First-principles data

Formula  Case  Functional  Remark  Result
Ti(CH3CH(CH3)OH)(CH3CH(CH3)O)3(NH2) adsorbed on N/Ti-terminated TiN(100)  -  rev-vdW-DF2  -  shortest bond from adsorbate Ti to surface N 1.95 Å; shortest bond from adsorbate Ti to surface Ti 2.91 Å; shortest bond from adsorbate O to surface Ti 2.08 Å; shortest bond from adsorbate N to surface Ti 2.23 Å; longest C-C bond length within the adsorbate 1.53 Å; longest Ti-O bond length within the adsorbate 2.43 Å
amorphous Ta$_2$O$_5$ with 4.7 OH groups per square nanometer  reaction O-H* + Ti(OiPr)4 → O-Ti(OiPr)3* + iPrOH (first ligand exchange), 1.27 nm² cell  transition-state theory on rev-vdW-DF2//r2SCAN+rVV10  r2SCAN+rVV10 missed its lab check on barriers; one patch of a glass that a learned potential made; the products lie above the transition state  log10 of the rate constant of crossing the barrier in s⁻¹ (from the adsorbed state, 100 °C) 5.6; log10 of the rate constant of crossing the barrier in s⁻¹ (from the adsorbed state, 200 °C) 7.1; log10 of the rate constant of crossing the barrier in s⁻¹ (from the adsorbed state, 300 °C) 8.1; log10 of the rate constant of crossing the barrier in s⁻¹ (from the adsorbed state, 400 °C) 8.8
gaseous RuF2⁺  quartet, cation of: ruthenium difluoride  B2GP-PLYP-D3(BJ)//ωB97X-D3(BJ)  -  electronic energy of the sextet relative to the quartet 0.23 eV
aluminium nitride  complex of Si substituting for Al and C substituting for N, in its lowest form at each charge  HSE06  not checked against measurements  transition level above the valence band top at a hydrostatic volume change of -1.5% (+1/0) 0.930 eV; transition level above the valence band top at a hydrostatic volume change of +1.5% (+1/0) 0.943 eV; transition level above the valence band top at -2% biaxial strain in the (001) plane (+1/0) 0.989 eV; transition level above the valence band top at +2% biaxial strain in the (001) plane (+1/0) 0.863 eV; transition level above the valence band top at -1% strain under uniaxial stress along [100] in the most favourable orientation (+1/0) 0.949 eV; transition level above the valence band top at +1% strain under uniaxial stress along [100] in the most favourable orientation (+1/0) 0.922 eV